Computed values

C$_{3}$GeSi$_{4}$Sn$_{2}$ (Cm) by DFT-PBEsol (remark: doubtful: the cell and its end members may not have kept one structure) -> mixing enthalpy with respect to Cm SnGe$_{2}$Si$_{2}$ and Cm SnC$_{2}$Si$_{2}$ -70.63 meV atom⁻¹
CGeSi$_{2}$Sn (Cm) by DFT (LDA) (remark: doubtful: it includes the strain energy of another functional's geometry) -> mixing enthalpy with respect to Cm SnGe$_{2}$Si$_{2}$ and Cm SnC$_{2}$Si$_{2}$ 85.47 meV atom⁻¹